FeAg12In3 (space group P4/mmm, #123) by r²SCAN => magnetic moment 0.20 μ_B/atom
K2TaRuO6 (space group Fm-3m, #225) by r2SCAN-L (remark: not the ground state) => magnetic moment 0.24 μ_B/atom
Fe5Al3 (space group Im-3m, #229), -1% (001) biaxial strain by PBEsol => magnetic moment 0.54 μ_B/atom
ordered Zr0.5Ti0.5Co (space group Fm-3m, #225), under biaxial strain of -2.4% in the (111) plane, other dimensions fixed by PBEsol => magnetic moment 0.00 μ_B/atom
chromium monoxide (space group P42/mmc, #131), -0.8% (001) biaxial strain by HSE06 => magnetic moment 0.00 μ_B/atom
FePd8 (space group I4/mmm, #139), FM by MS1 => magnetic moment 0.71 μ_B/atom
Mo2InGaO8 (space group Imm2, #44), [001]–[010] shear strain: +4.5% by MS-B86bl => magnetic moment 0.17 μ_B/atom
Gd2Pd6In (space group P-3m1, #164), [0001] axis strained uniaxially by -1.5% by HSE06 => magnetic moment 1.60 μ_B/atom
VMo3Se6Te2 (space group P3m1) by rev-vdW-DF2 => magnetic moment 0.07 μ_B/atom
Fe2Si (space group P-3m1), -0.5% biaxial strain in the (0001) plane by LDA => magnetic moment 0.64 μ_B/atom
SrCoCuGe2 (space group I-4m2) by r²SCAN => magnetic moment 0.34 μ_B/atom
neptunium(III) chloride (space group P63/m, #176), [0001] axis strained uniaxially by +1.5% by MS0 => magnetic moment 1.00 μ_B/atom
VNi7 (space group Fm-3m, #225), +2% (001) biaxial strain by r²SCAN (remark: doubtful) => magnetic moment 0.30 μ_B/atom
Co4Ni4N (space group I4/mmm, #139) by HSE06 => magnetic moment 1.19 μ_B/atom
potassium cobalt trifluoride (space group P4/mmm, #123) by SCAN => magnetic moment 0.00 μ_B/atom
Gd2MnIr4As3 (space group P-4m2) by PBEsol => magnetic moment 1.59 μ_B/atom